DFT results

Compound  System  Theory  Remark  Segregation energy from a substitutional site in bulk CuAl2 (negative if bound) (most stable site) [eV]
Cu substituting for Al at the (112)[1-10] symmetric tilt grain boundary in θ-CuAl2  one antisite atom per 0.83 nm²  r²SCAN  not checked against measurements  -0.73